| formula | method | remark | bond dissociation enthalpy at 298 K [kJ/mol] |
|---|---|---|---|
| gas-phase reaction Ni(OAc)2 → Ni(OAc) + OAc | CCSD(T)//PBE0-D3(BJ) | not checked against measurements; a ground state's spin is unsure; a large T1 diagnostic; the program warned about an electronic state | 425.6 |